Simulation summary

Crystal	System	Method	Remark	Result
amorphous Si2N2O with 1.7 NH2, 3.4 OH and 3.4 NH per nm²	reaction O-H* + SiH3Cl → O-SiH3* + HCl, 1.18 nm² cell	r²SCAN+rVV10	one patch of a glass that a learned potential made; the slab has a lower form	Bader charge of the reacting O atom at the transition state -1.52 e; Bader charge of the reacting H atom at the transition state 0.64 e; Bader charge of the reacting N atom at the transition state -1.62 e; Bader charge of the reacting Si atom at the transition state 2.89 e; Bader charge of the reacting Cl atom at the transition state -0.77 e
amorphous SiO2 surface bearing 4.1 OH groups per nm²	reaction [C4H9O3P]H* + Ru(EtCp)(dmpd) → [C4H9O3P]Ru(EtCp)* + Hdmpd (Ru(EtCp)(dmpd) = (2,4-dimethylpentadienyl)(ethylcyclopentadienyl)ruthenium) at a full inhibitor layer of butylphosphonic acid (bound by BuPO3H2 + OH* → PC4H10O3* + H2O; 3.4 per nm²), in-plane cell area 1.45 nm²	r²SCAN+rVV10	an unconfirmed saddle; one patch of a glass that a learned potential made; the slab has a lower form	Bader charge of the reacting O atom at the transition state -1.43 e; Bader charge of the reacting H atom at the transition state 0.63 e; Bader charge of the reacting Ru atom at the transition state 0.74 e; Bader charge of the reacting C atom at the transition state -0.11 e
clean α-Al2O3(0001) surface	etch step CH3Cl(g) → CH3 (on 1 O) + Cl (on 1 Al) (CH3Cl breaking its C-Cl bond), 1.37 nm² slab cell	r²SCAN+rVV10	-	Bader charge of the reacting O atom at the transition state -1.58 e; Bader charge of the reacting Al atom at the transition state 2.56 e; Bader charge of the reacting C atom at the transition state 0.07 e; Bader charge of the reacting Cl atom at the transition state -0.65 e
amorphous Ta2O5 with 4.7 OH per nm²	reaction O-[C3H9Si]* + MoCl5 → O-MoCl4* + [C3H9Si]Cl at a full inhibitor layer of (dimethylamino)trimethylsilane (bound by SiMe3(NMe2) + H* → SiC3H9* + C2H7N; 3.9 per nm²), less one molecule per cell,, 1.27 nm² cell	r²SCAN+rVV10	one patch of a glass that a learned potential made; the slab has a lower form	Bader charge of the reacting O atom at the transition state -1.15 e; Bader charge of the reacting Si atom at the transition state 2.89 e; Bader charge of the reacting Mo atom at the transition state 2.04 e; Bader charge of the reacting Cl atom at the transition state -0.62 e
Cu2O(100) with 5.6 bridging OH per nm² (a model of copper's native oxide)	reaction O-[C6H11]* + HfCl4 → O-HfCl3* + [C6H11]Cl at a full inhibitor layer of 3-hexyne (bound by hexyne + H* → C6H11*; 2.8 per nm²), less one molecule per cell,, 1.43 nm² cell	r²SCAN+rVV10	a surface atom is drawn up, over an unknown barrier; an unconfirmed saddle; other bonds change too	Bader charge of the reacting O atom at the transition state -1.12 e; Bader charge of the reacting C atom at the transition state 0.18 e; Bader charge of the reacting Hf atom at the transition state 2.41 e; Bader charge of the reacting Cl atom at the transition state -0.17 e
amorphous HfO2 surface bearing 6.7 OH groups per nm²	reaction O-H* + Hf(MeCp)2Me2 → O-Hf(MeCp)2Me* + CH4 (Hf(MeCp)2Me2 = dimethylbis(methylcyclopentadienyl)hafnium) at a full inhibitor layer of aniline (bound by aniline + OH* → C6H6N* + H2O; 4.2 per nm²), less one molecule per cell,, in-plane cell area 1.19 nm²	r²SCAN+rVV10	a surface atom is drawn up, over an unknown barrier; an unconfirmed saddle; one patch of a glass that a learned potential made	Bader charge of the reacting O atom at the transition state -1.28 e; Bader charge of the reacting H atom at the transition state 0.52 e; Bader charge of the reacting Hf atom at the transition state 2.21 e; Bader charge of the reacting C atom at the transition state -0.47 e
amorphous Si3N4, surface groups: 4.3 NH2/nm² + 4.3 NH/nm²	reaction [C4H11O3Si]* + Mo(CO)6 → [C4H11O3Si]Mo(CO)5* + CO at a full inhibitor layer of butyltrihydroxysilane (bound by Si(nBu)(OH)3 + NH2* → SiC4H11O3* + NH3; 3.4 per nm²), less one molecule per cell,, in-plane cell area 1.16 nm²	r²SCAN+rVV10	an unconfirmed saddle; one patch of a glass that a learned potential made; the reference layer relaxed to a lower form; the slab has a lower form	Bader charge of the reacting O atom at the transition state -1.47 e; Bader charge of the reacting Mo atom at the transition state 1.48 e; Bader charge of the reacting C atom at the transition state 1.11 e
monoclinic ZrO2(-111), hydroxylated (4.5 bridging OH per nm²)	reaction O-H* + Ru(tmm)(CO)3 → O-Ru(CO)3(tmm·H)* (Ru(tmm)(CO)3 = tricarbonyl(trimethylenemethane)ruthenium) at a full inhibitor layer of 3-hexyne (bound by hexyne + H* → C6H11*; 3.0 per nm²), less one molecule per cell,, in-plane cell area 1.33 nm²	r²SCAN+rVV10	the reference layer relaxed to a lower form	Bader charge of the reacting O atom at the transition state -1.26 e; Bader charge of the reacting H atom at the transition state 0.24 e; Bader charge of the reacting Ru atom at the transition state 0.98 e; Bader charge of the reacting C atom at the transition state -0.19 e
bare Mo(110) slab	reaction [O]* + MoCl5 → Cl* + [O]MoCl4 at a full inhibitor layer of CF3COOH (bound by CF3COOH → C2OF3* + O* + ½ H2; 3.9 per nm²), in-plane cell area 1.54 nm²	r²SCAN+rVV10	-	Bader charge of the reacting O atom at the transition state -0.84 e; Bader charge of the reacting Cl atom at the transition state -0.48 e
Ru(0001) surface covered by disordered RuO2 with 3.8 OH/nm² (Ru native-oxide model)	reaction O-[C3H9Si]* + MoCl5 → O-MoCl4* + [C3H9Si]Cl at a full inhibitor layer of (dimethylamino)trimethylsilane (bound by SiMe3(NMe2) + H* → SiC3H9* + C2H7N; 2.5 per nm²), less one molecule per cell,, in-plane cell area 1.57 nm²	r²SCAN+rVV10	a surface atom is drawn up, over an unknown barrier; an unconfirmed saddle; one patch of a glass that a learned potential made; other bonds change too	Bader charge of the reacting O atom at the transition state -1.00 e; Bader charge of the reacting Si atom at the transition state 2.88 e; Bader charge of the reacting Mo atom at the transition state 2.06 e; Bader charge of the reacting Cl atom at the transition state -0.63 e
bare Cu(111)	reaction [CH3O3S]* + Ru(tmm)(CO)3 → [CH3O3S]Ru(tmm)(CO)2* + CO (Ru(tmm)(CO)3 = tricarbonyl(trimethylenemethane)ruthenium) at a full inhibitor layer of methanesulfonic acid (bound by MeSO3H → CH3SO3* + ½ H2; 5.4 per nm²), 1.48 nm² cell	r²SCAN+rVV10	an unconfirmed saddle; the reference layer relaxed to a lower form	Bader charge of the reacting O atom at the transition state -1.39 e; Bader charge of the reacting Ru atom at the transition state 0.87 e; Bader charge of the reacting C atom at the transition state 1.15 e
SiC (4H polytype, (0001) surface, one OH bound to each top Si)	reaction Mo(CO)6 → Mo(CO)5* + CO, in-plane cell area 0.98 nm²	r²SCAN+rVV10	on the hexagonally stacked one of this polytype's two terraces	Bader charge of the reacting O atom at the transition state -1.46 e; Bader charge of the reacting Mo atom at the transition state 1.39 e; Bader charge of the reacting C atom at the transition state 1.17 e
hydroxylated wurtzite ZnO(0001), with 5.6 bridging OH per nm²	reaction O-H* + Zr(NMe2)4 → O-Zr(NMe2)3* + HNMe2 (first ligand exchange), 1.08 nm² cell	r²SCAN+rVV10	other bonds change too; the polar slab has an unscreened field	Bader charge of the reacting O atom at the transition state -1.30 e; Bader charge of the reacting H atom at the transition state 0.56 e; Bader charge of the reacting Zr atom at the transition state 2.54 e; Bader charge of the reacting N atom at the transition state -1.22 e
amorphous InGaZnO4 with 6.9 OH groups per square nanometer	reaction O-H* + MoO2Cl2 → O-MoO2Cl* + HCl (first ligand exchange), in-plane supercell area 1.16 nm²	r²SCAN+rVV10	one patch of a glass that a learned potential made	Bader charge of the reacting O atom at the transition state -1.18 e; Bader charge of the reacting H atom at the transition state 0.49 e; Bader charge of the reacting Mo atom at the transition state 2.63 e; Bader charge of the reacting Cl atom at the transition state -0.56 e